First-principles data

InP(110)/Lu2O3(110) interface; r2SCAN+rVV10 with HSE06 band edges; valence band offset Ev(InP) − Ev(Lu2O3): 1.86 eV; conduction band offset Ec(InP) − Ec(Lu2O3): -2.48 eV
hexagonal CdSe(0001)B/SnSb2Te4(0001) interface, lattice match 2; r2SCAN+rVV10 with HSE06 band edges; valence band offset Ev(CdSe) − Ev(SnSb2Te4): -0.343 eV; conduction band offset Ec(CdSe) − Ec(SnSb2Te4): 0.896 eV
Si2CN4(100)/CuInTe2(110) interface; r2SCAN+rVV10 with HSE06 band edges; valence band offset Ev(Si2CN4) − Ev(CuInTe2): -2.19 eV; conduction band offset Ec(Si2CN4) − Ec(CuInTe2): 2.74 eV
Fm-3m CaS(100) on R-3m Sr2NI(10-11), fit 2; r2SCAN+rVV10 with HSE06 band edges; valence band offset Ev(CaS) − Ev(Sr2NI): -1.87 eV; conduction band offset Ec(CaS) − Ec(Sr2NI): -1.27 eV
cubic C(111)/CrGeTe3(0001) interface; r2SCAN+rVV10 with HSE06 band edges; valence band offset Ev(C) − Ev(CrGeTe3): -1.51 eV
NaBr(100)/AlAs(100) interface, lattice match 2; r2SCAN+rVV10 with HSE06 band edges; valence band offset Ev(NaBr) − Ev(AlAs): -3.00 eV; conduction band offset Ec(NaBr) − Ec(AlAs): 0.360 eV
P63/mmc MoSe2(0001) on P63/mmc Al5C3N(0001); r2SCAN+rVV10 with HSE06 band edges; valence band offset Ev(MoSe2) − Ev(Al5C3N): -0.463 eV; conduction band offset Ec(MoSe2) − Ec(Al5C3N): -1.36 eV
NaCl(110)/La2Zr2O7(110) interface; r2SCAN+rVV10 with HSE06 band edges; valence band offset Ev(NaCl) − Ev(La2Zr2O7): -0.758 eV; conduction band offset Ec(NaCl) − Ec(La2Zr2O7): 0.381 eV
BaF2(111)/K2S(111) interface; r2SCAN+rVV10 with HSE06 band edges; valence band offset Ev(BaF2) − Ev(K2S): -4.55 eV; conduction band offset Ec(BaF2) − Ec(K2S): 0.925 eV
cubic ZnS(110)/AlGaN2(100) [wurtzite (11-20)] interface; r2SCAN+rVV10 with HSE06 band edges; valence band offset Ev(ZnS) − Ev(AlGaN2): 0.575 eV; conduction band offset Ec(ZnS) − Ec(AlGaN2): -0.409 eV
P-43m Cu3TaSe4(110) on Fd-3m ZnGa2O4(110); r2SCAN+rVV10 with HSE06 band edges; valence band offset Ev(Cu3TaSe4) − Ev(ZnGa2O4): 3.14 eV; conduction band offset Ec(Cu3TaSe4) − Ec(ZnGa2O4): 1.11 eV
K2O(111)/BaCu2O2(100) interface; r2SCAN+rVV10 with HSE06 band edges; valence band offset Ev(K2O) − Ev(BaCu2O2): 0.0740 eV; conduction band offset Ec(K2O) − Ec(BaCu2O2): 0.705 eV
cubic ZnS(110)/orthorhombic CsPbBr3(010) interface; r2SCAN+rVV10 with HSE06 band edges; valence band offset Ev(ZnS) − Ev(CsPbBr3): -0.599 eV; conduction band offset Ec(ZnS) − Ec(CsPbBr3): 1.14 eV
cubic CdS(110)/Ge(110) interface; r2SCAN+rVV10 with HSE06 band edges; valence band offset Ev(CdS) − Ev(Ge): -1.90 eV; conduction band offset Ec(CdS) − Ec(Ge): -0.465 eV; vs experiment: the interface of Ge with CdS: valence band offset 1.73 eV (Ge's edge is the higher), conduction band offset 0 eV (in size, amorphous Ge on cleaved CdS, photoemission)
KMgF3(100)/ZrOS(110) interface, lattice match 3; r2SCAN+rVV10 with HSE06 band edges; valence band offset Ev(KMgF3) − Ev(ZrOS): -3.53 eV; conduction band offset Ec(KMgF3) − Ec(ZrOS): 2.78 eV
LaOF(101)/Ge(111) interface; r2SCAN+rVV10 with HSE06 band edges; valence band offset Ev(LaOF) − Ev(Ge): -3.32 eV; conduction band offset Ec(LaOF) − Ec(Ge): 2.40 eV
GaF3(10-14)/KBr(100) interface; r2SCAN+rVV10 with HSE06 band edges; valence band offset Ev(GaF3) − Ev(KBr): -4.45 eV; conduction band offset Ec(GaF3) − Ec(KBr): -2.20 eV
MgF2(100)/CuCrO2(1-102) interface; r2SCAN+rVV10 with HSE06 band edges; valence band offset Ev(MgF2) − Ev(CuCrO2): -5.27 eV; conduction band offset Ec(MgF2) − Ec(CuCrO2): 1.10 eV
RbF(100)/ScVO4(101) interface; r2SCAN+rVV10 with HSE06 band edges; valence band offset Ev(RbF) − Ev(ScVO4): -1.75 eV; conduction band offset Ec(RbF) − Ec(ScVO4): 1.85 eV
GaP(110)/Y3TaO7(100) interface; r2SCAN+rVV10 with HSE06 band edges; valence band offset Ev(GaP) − Ev(Y3TaO7): 2.11 eV; conduction band offset Ec(GaP) − Ec(Y3TaO7): -0.748 eV
PbF4(001)/Ag2SiS3(001) interface; r2SCAN+rVV10 with HSE06 band edges; valence band offset Ev(PbF4) − Ev(Ag2SiS3): -2.80 eV; conduction band offset Ec(PbF4) − Ec(Ag2SiS3): -1.55 eV
In2S3(001)/Ga2AsP(001) [zincblende (100)] interface; r2SCAN+rVV10 with HSE06 band edges; valence band offset Ev(In2S3) − Ev(Ga2AsP): -0.589 eV; conduction band offset Ec(In2S3) − Ec(Ga2AsP): -0.418 eV
SiO2(001) (P41212)/TaON(100) interface; r2SCAN+rVV10 with HSE06 band edges; valence band offset Ev(SiO2) − Ev(TaON): -1.62 eV; conduction band offset Ec(SiO2) − Ec(TaON): 2.86 eV
YN(100)/Y2Si2O7(110) interface; r2SCAN+rVV10 with HSE06 band edges; valence band offset Ev(YN) − Ev(Y2Si2O7): 3.50 eV; conduction band offset Ec(YN) − Ec(Y2Si2O7): -2.05 eV
RbLaO2(0001)/InGaO3(0001) interface; r2SCAN+rVV10 with HSE06 band edges; valence band offset Ev(RbLaO2) − Ev(InGaO3): 2.92 eV; conduction band offset Ec(RbLaO2) − Ec(InGaO3): 4.37 eV
ZnGa2Se4(100)/SrTiO3(100) interface; r2SCAN+rVV10 with HSE06 band edges; valence band offset Ev(ZnGa2Se4) − Ev(SrTiO3): -1.49 eV; conduction band offset Ec(ZnGa2Se4) − Ec(SrTiO3): -2.40 eV
Fm-3m SrF2(110) on P41212 SiO2(100), fit 2; r2SCAN+rVV10 with HSE06 band edges; valence band offset Ev(SrF2) − Ev(SiO2): -0.706 eV; conduction band offset Ec(SrF2) − Ec(SiO2): 0.809 eV
YOF(0001)/ZrSe2(0001) interface; r2SCAN+rVV10 with HSE06 band edges; valence band offset Ev(YOF) − Ev(ZrSe2): -1.25 eV; conduction band offset Ec(YOF) − Ec(ZrSe2): 4.56 eV
Sb2Te3(0001)/ZnSiN2(010) interface; r2SCAN+rVV10 with HSE06 band edges; valence band offset Ev(Sb2Te3) − Ev(ZnSiN2): 1.73 eV; conduction band offset Ec(Sb2Te3) − Ec(ZnSiN2): -2.94 eV
cubic La2O3(110)/CdTe(110) interface; r2SCAN+rVV10 with HSE06 band edges; valence band offset Ev(La2O3) − Ev(CdTe): -0.837 eV; conduction band offset Ec(La2O3) − Ec(CdTe): 2.78 eV
Na2S5(011)/Si(100) interface; r2SCAN+rVV10 with HSE06 band edges; valence band offset Ev(Na2S5) − Ev(Si): -0.237 eV; conduction band offset Ec(Na2S5) − Ec(Si): 1.43 eV
Fm-3m KCl(100) on F-43m ScNiBi(100); r2SCAN+rVV10 with HSE06 band edges; valence band offset Ev(KCl) − Ev(ScNiBi): -5.91 eV; conduction band offset Ec(KCl) − Ec(ScNiBi): 0.479 eV